{"formula": "Al4SrTe7", "sg": "Pmn21", "xc": "r²SCAN+rVV10", "average electron effective mass [m0]": 0.47}
{"formula": "TiHf2Sc3N6", "sg": "C2/m", "xc": "DFT (r2SCAN)", "interband contribution to ε2 at 0.5 eV": 55, "interband contribution to ε2 at 0.75 eV": 31, "interband contribution to ε2 at 1 eV": 14, "interband contribution to ε2 at 1.25 eV": 7.0, "interband contribution to ε2 at 1.5 eV": 4.5, "interband contribution to ε2 at 2 eV": 1.8}
{"formula": "VTiCrO6", "sg": "P42nm", "xc": "r²SCAN+U", "site-resolved magnetic moment (Cr) [Bohr magnetons]": 2.32, "site-resolved magnetic moment (Ti) [Bohr magnetons]": 0.04, "site-resolved magnetic moment (V) [Bohr magnetons]": 0.20}
{"formula": "KAsTeO6", "sg": "P312", "xc": "DFT (r2SCAN)", "n-type DOS effective mass [m0]": 0.59, "electron effective density of states (Nc) at room temperature [cm⁻³]": 1.1e+19, "energy separation to the next conduction band [eV]": 2.27, "hole effective mass mh* [m0]": 14, "hole density-of-states effective mass [m0]": 25, "valence band effective density of states Nv at room temperature [cm⁻³]": 3.2e+21}